Task: estimate the HSE06 hybrid DFT result for K_i migration in hexagonal GeO2 (path: the lowest for long-range travel along one line, charge +1) (remark: not checked against measurements).
Answer: lowest eigenvalue of the saddle-point elastic dipole tensor relative to the orientation-averaged ground state (positive for lattice expansion) -5.0 eV, intermediate principal value of the saddle-point elastic dipole tensor relative to the orientation-averaged ground state (positive = expansive) 0.7 eV and largest eigenvalue of ΔPij = Pij(saddle) − ⟨Pij(ground state)⟩ averaged over orientations (positive for lattice expansion) 5.6 eV

Q: What does r2SCAN meta-GGA give for Zn migration by the interstitial mechanism in HfSiO4 (I41/amd) (path: the lowest for long-range travel along one line, charge 0) (remark: not checked against measurements)?
A: The lowest eigenvalue of the saddle-point elastic dipole tensor relative to the orientation-averaged ground state (positive for lattice expansion) is -14.7 eV, the intermediate principal value of the saddle-point elastic dipole tensor relative to the orientation-averaged ground state (positive = expansive) is 1.5 eV and the largest eigenvalue of ΔPij = Pij(saddle) − ⟨Pij(ground state)⟩ averaged over orientations (positive for lattice expansion) is 1.8 eV.

Q: What does HSE06 hybrid DFT give for Mo_i migration in ZB GaAs (path: the lowest for long-range travel, charge 0) (remark: a change of spin could lower the barrier; the same calculation in r2SCAN missed its lab check)?
A: The lowest eigenvalue of the saddle-point elastic dipole tensor relative to the orientation-averaged ground state (positive for lattice expansion) is 4.6 eV, the intermediate principal value of the saddle-point elastic dipole tensor relative to the orientation-averaged ground state (positive = expansive) is 10.5 eV and the largest eigenvalue of ΔPij = Pij(saddle) − ⟨Pij(ground state)⟩ averaged over orientations (positive for lattice expansion) is 11.4 eV.

Task: estimate the r2SCAN meta-GGA result for B-vacancy-assisted migration of B-site Ca in BN (F-43m) (path: the lowest for long-range travel, charge -4) (remark: not checked against measurements).
Answer: lowest eigenvalue of the saddle-point elastic dipole tensor relative to the orientation-averaged ground state (positive for lattice expansion) -25.6 eV, intermediate principal value of the saddle-point elastic dipole tensor relative to the orientation-averaged ground state (positive = expansive) 1.5 eV and largest eigenvalue of ΔPij = Pij(saddle) − ⟨Pij(ground state)⟩ averaged over orientations (positive for lattice expansion) 25.9 eV

Task: estimate the GGA-PBEsol result for N_i migration in wurtzite BeO (P63mc) (path: the lowest for long-range travel, charge -1) (remark: not checked against measurements).
Answer: lowest eigenvalue of the saddle-point elastic dipole tensor relative to the orientation-averaged ground state (positive for lattice expansion) -8.1 eV, intermediate principal value of the saddle-point elastic dipole tensor relative to the orientation-averaged ground state (positive = expansive) -5.4 eV and largest eigenvalue of ΔPij = Pij(saddle) − ⟨Pij(ground state)⟩ averaged over orientations (positive for lattice expansion) 13.8 eV

Q: What does HSE06 hybrid DFT give for As_i migration in sinoite (Si2N2O) (path: the lowest for long-range travel along one line, charge +1) (remark: a change of spin could lower the barrier; a rival form or path lies close; not checked against measurements)?
A: The lowest eigenvalue of the saddle-point elastic dipole tensor relative to the orientation-averaged ground state (positive for lattice expansion) is -4.0 eV, the intermediate principal value of the saddle-point elastic dipole tensor relative to the orientation-averaged ground state (positive = expansive) is 0.4 eV and the largest eigenvalue of ΔPij = Pij(saddle) − ⟨Pij(ground state)⟩ averaged over orientations (positive for lattice expansion) is 3.9 eV.